First-principles data

## VFeSb (110) (F-43m) grown on LiAlGe (110) (F-43m)
r²SCAN+rVV10 results
work of separation: 2.74 J m-2
shortest film–substrate distance: 2.38 angstrom
interfacial dipole energy: 0.43 eV

## BaZnOS (110) (Cmcm) grown on ScVO4 (100) (I41/amd)
r²SCAN+rVV10 results
work of separation: 1.00 J m-2
shortest film–substrate distance: 2.01 angstrom
interfacial dipole energy: -0.82 eV

## Pt5Ga3 contact on InP (110)
r²SCAN with HSE06 band edges results
remark: this method failed its lab check
E_c − E_F at the interface: 0.29 eV
E_F − E_v at the interface: 1.04 eV

## film of CuZn (110) on W2B (101) (CuAl2 type)
r²SCAN+rVV10 results
work of separation: 3.84 J m-2
effective work of adhesion min(W_sep, 2γ_metal): 3.23 J m-2
contact angle θ: 0 deg
equilibrium interfacial distance d_0: 1.70 angstrom

## GaAs (110) (F-43m) grown on Ga7Te10 (01-12) (R32)
r²SCAN+rVV10 results
work of separation: 0.49 J m-2
shortest film–substrate distance: 2.39 angstrom
interfacial dipole energy: -0.21 eV

## film of CoAl (110) on MgO (001) (rock salt type)
r²SCAN+rVV10 with HSE06 band edges results
E_c − E_F at the interface: 3.89 eV

## RuSb contact on GaN (0001)
r²SCAN results
interface energy per unit area: 1.67 J m-2

## 1L-WTeS/1L-arsenene
r²SCAN+rVV10 results
E_b: 14.68 meV/Å²
interlayer distance d: 3.506 angstrom
interface dipole potential step: 0.09 eV

## Ga0.875Al0.125Sb–In0.125Al0.1875Ga0.6875Sb heterointerface (substrate: GaSb(001))
HSE06+SOC results
E_c(second layer) - E_c(first layer): 0.023 eV
E_v(first layer) - E_v(second layer): -0.022 eV
calculated bandgap of the first layer: 0.716 eV
calculated bandgap of the second layer: 0.717 eV

## CuAu3 (111) (Pm-3m) grown on Te2O5 (10-1) (P21)
r²SCAN+rVV10 results
shortest film–substrate distance: 1.90 angstrom
interfacial dipole energy: -1.09 eV

## Se substituting for Ge at the NiGe(212)/Ge(001) interface, 2D concentration of 1.55×10¹⁴ atoms per cm²
r²SCAN results
remark: the Fermi level reaches a band edge; an idealized interface; this method failed its lab check
change in electron barrier height upon doping: -0.19 eV

## YGe3 (010) (Cmcm) grown on BaTiO3 (100) (P4mm)
r²SCAN+rVV10 results
shortest film–substrate distance: 2.43 angstrom
interfacial dipole energy: -1.58 eV

## Ta3Tl on amorphous SiO2
r²SCAN with HSE06 band edges results
remark: a learned potential made the glass; doubtful
E_F − E_v at the interface: 5.251 eV

## SrNiF6 (11-20) (R-3m) grown on MoSe2 (0001) (P63/mmc)
r²SCAN+rVV10 results
work of separation: 0.38 J m-2
shortest film–substrate distance: 2.87 angstrom
interfacial dipole energy: 2.25 eV

## Hg0.625Cd0.375Se0.3125Te0.6875–Mg0.875Cd0.125Te heterointerface (substrate: CdTe(001))
HSE06+SOC results
E_c(second layer) - E_c(first layer): 1.813 eV
E_v(first layer) - E_v(second layer): 0.758 eV
calculated bandgap of the first layer: 0.069 eV
calculated bandgap of the second layer: 2.640 eV

## Pnma CaZrO3(100) on Pm-3m FeCo(110)
r²SCAN+rVV10 results
remark: this method missed its lab check
out-of-plane static permittivity of the film's bulk crystal: 28.4
bulk ε_∞,zz of the film material (z along the film normal): 4.32

## ScB2 contact on Ga2AsP (110)
r²SCAN results
interface energy per unit area: 0.88 J m-2

## I41/amd YSi2(001) on I4/mcm Mo2B(001)
r²SCAN+rVV10 results
work of separation: 5.21 J m-2
shortest film–substrate distance: 2.53 angstrom
contact potential across the interface: -0.44 eV

## substitutional Zn on the Ga/In site at the TiN(001)/In0.5Ga0.5As(001) interface, 2D concentration of 1.44×10¹⁴ atoms per cm²
r²SCAN results
remark: an idealized interface; this method failed its lab check on Si and Ge
dopant energy on the In sublattice deep inside In0.5Ga0.5As, relative to the primary interface site: 0.39 eV
dopant energy on the Ga sublattice deep inside In0.5Ga0.5As, relative to the primary interface site: 0.33 eV
energy at the Ga site in the sixth atomic layer of In0.5Ga0.5As relative to the main interface site: 0.23 eV
energy on the In site in the fourth atomic layer of In0.5Ga0.5As relative to the main interface site: 0.11 eV
energy on the Ga site in the fourth atomic layer of In0.5Ga0.5As relative to the main interface site: 0.00 eV
energy at the Ga site in the second atomic layer of In0.5Ga0.5As relative to the main interface site: 0.01 eV

## Na (110) (Im-3m) on top of MgF2 (110) (P42/mnm)
r²SCAN+rVV10 with HSE06 band edges results
remark: this method failed a lab check: a barrier's change between two metals on one substrate
E_c − E_F at the interface: 1.50 eV
E_F − E_v at the interface: 8.13 eV

## HfO2 (011) (Pbca) grown on TiAl (101) (P4/mmm)
r²SCAN+rVV10 results
remark: an idealized interface; this method failed its lab check
inverse interface capacitance (electronic response only): -1.0 m²/F
clamped-ion EOT penalty: -0.4 angstrom

## Ir2P (100) (Fm-3m) on top of Ba3MgNb2O9 (01-11) (P-3m1)
r²SCAN+rVV10 with HSE06 band edges results
remark: this method failed a lab check: a barrier's change between two metals on one substrate
E_c − E_F at the interface: 1.66 eV
E_F − E_v at the interface: 2.60 eV

## Pt2Si (100) (I4/mmm) grown on Ga4GeO8 (20-1) (C2/m)
r²SCAN+rVV10 results
shortest film–substrate distance: 1.81 angstrom
interfacial dipole energy: -0.34 eV

## LaAlO3 (110) (Pm-3m) (distorted by relaxation) grown on Ir (110) (Fm-3m)
r²SCAN+rVV10 results
remark: an idealized interface; this method failed its lab check
relaxed-ion interfacial 1/C: -0.6 m²/F
EOT increase with ions allowed to relax: -0.2 angstrom